Computed values

CsRbLi2Br4 (Imm2, orthorhombic) was studied in DFT (r2SCAN) (remark: doubtful), where its hole conductivity effective mass (directional harmonic mean) equals 1.286 m0.

the YMoO3 (100) surface (Pnma, orthorhombic) (5.9 Å film) was studied in PBEsol+DMFT (remark: not the ground state; doubtful: the cell's symmetry or starting geometry may have kept it from a lower structure), where its theoretical E_gap equals 0.43 eV.

In2GaAs3 (P21, monoclinic) was studied in B3PW91, where its theoretical maximum bandgap in the neighbourhood of the Fermi energy equals 0.868 eV and its theoretical electronic gap between occupied and empty levels equals 0.868 eV.

The (110) surface of MgNi2Al (P4/mmm) (8.1 Å film) was studied in HSEsol, where its DOS near EF (about ±0.2 eV) equals 0.431 states/eV per atom.

Within hybrid DFT (HSE06), a Si-on-As substitution (Si_As) in In4AlP3As2 (Cm, monoclinic) (1 in 6) (remark: doubtful: it includes the strain energy of another functional's geometry) is found to have a substitutional energy of 2.30 eV.

Within HSEsol, HfNiP (P63/mmc, hexagonal) is found to have a DOS near EF (about ±0.2 eV) of 0.374 states/eV per atom.

A P-on-Sb substitution (P_Sb) in pyrochlore calcium pyroantimonate (1 in 8) was studied in hybrid DFT (HSE06) (remark: doubtful: it includes the strain energy of another functional's geometry), where its substitutional energy equals -0.34 eV.

Within DFT (PBEsol), a sheet of In3GaSe3S is found to have a theoretical maximum bandgap in the neighbourhood of the Fermi energy of 1.673 eV and a theoretical electronic gap between occupied and empty levels of 1.673 eV.

An In-on-Hg substitution (In_Hg) (site 1 of 2) in ordered Mg0.25Hg0.75Se (I-42m, tetragonal) (1 in 12) was studied in LAK (remark: doubtful: it includes the strain energy of another functional's geometry), where its substitutional energy equals -1.14 eV.

BaP3 (P21/c, monoclinic) was studied in B3LYP, where its theoretical maximum bandgap in the neighbourhood of the Fermi energy equals 2.553 eV and its theoretical electronic gap between occupied and empty levels equals 2.553 eV.

lithium tetraselenophosphate (Li3PSe4) (Pmn21, orthorhombic) was studied in DFT (r2SCAN), where its bulk elastic modulus equals 28 GPa.

Cd3Zn2Se2Te3 (Imm2) was studied in MS-B86bl (remark: doubtful: it includes the strain energy of another functional's geometry), where its formation enthalpy equals -0.47 eV/atom.

The (100) surface of ScCuB (Cmcm) (6.8 Å film) was studied in DFT (PBEsol), where its surface energy per unit area equals 2.38 J/m2.

Within hybrid DFT (HSE06), Sr5CaO6 (C2/m, monoclinic) is found to have an a-axis length of 6.245 Å, a b lattice parameter of 10.82 Å and a lattice constant c of 6.240 Å.

the La5AgIn4 (110) surface (P4/mmm, tetragonal) (10.4 Å film) was studied in hybrid DFT (HSE06) (remark: doubtful: it includes the strain energy of another functional's geometry), where its surface energy per unit area equals 0.76 J/m2.

Within optB88-vdW, HfSnPtS6 (P312) (remark: doubtful) is found to have a hole conductivity effective mass (directional harmonic mean) of 1.280 m0.

Within DFT (LDA), a neutral vacant Te site (Va_Te) in ordered Cu2Te0.5Se2.5 (Pmmn, orthorhombic) (40-atom cell) is found to have a DOS near EF (about ±0.4 eV) of 0.529 states/eV per atom.

Within DFT (PBEsol), a Sb-on-Si substitution (Sb_Si) (site 5 of 7) in ordered Ge0.0625Si0.9375 (R3, rhombohedral) (1 in 30) is found to have a substitutional energy of 0.59 eV.

Within evGW0@r2SCAN, a sheet of Al2B4N5P (R3) (1 layer) is found to have a theoretical smallest valence-to-conduction band gap at the same k-point of 4.109 eV.

Within LAK, a N-on-O substitution (N_O) (site 3 of 4) in YScTi2O7 (C2, monoclinic) (14.3% N) is found to have a net magnetic moment of the simulation cell (spin only) of 1 Bohr magnetons and a largest local magnetic moment (spin contribution) of 0.578 Bohr magnetons.

the AgVF6 (100) surface (C2/m, monoclinic) (11.8 Å film) was studied in DFT (PBEsol), where its surface energy per unit area equals 0.09 J/m2.

A Mn-on-Mg substitution (Mn_Mg) (4-fold site) in majindeite (Mg2Mo3O8) (1 in 4) was studied in AM05 (remark: doubtful: it includes the strain energy of another functional's geometry), where its substitutional energy equals 2.33 eV.

Within hybrid DFT (HSE06), the Sc4ZrPd5 (110) surface (P4/mmm, tetragonal) (9.1 Å film) is found to have an electron work function of 3.56 eV.

A neutral vacant Fe site (Va_Fe) in marcasite iron disulfide (24-atom cell, Fe-rich) was studied in DFT (PBEsol), where its energy of formation equals 3.27 eV.